{"compound": "LuVHg", "space_group": "Fmm2", "system": "(010)-plane biaxial strain: -1%", "method": "DFT-PBEsol", "magnetic moment per atom [Bohr magnetons per atom]": 0.00}
{"compound": "Eu6Zn15Al8Si", "space_group": "Fm-3m", "method": "PBE+U", "formation energy [eV per atom]": -0.16}